1. magnesium tin oxide (MgSnO2) in No. 99: PBE+D3 atomic volume 17.3 A^3/atom
2. potassium aluminum telluride (KAlTe2) in No. 140, (001)-plane biaxial strain: +2%, cell clamped out of plane: MACE-MPA-0 (machine-learned potential) strain energy E_s 2.745 meV atom⁻¹, direction-averaged in-plane stress σ_ip (positive for tension) 0.625 GPa
3. Ge2ZrTiO8 in No. 3, (001)-plane biaxial strain: +1.5%, cell clamped out of plane: GGA-PBE m_e* 1.85 m_e
4. RbGa3 intermetallic in No. 119: SevenNet-0+D3(BJ) (machine-learned potential) atomic volume 24.8 A^3/atom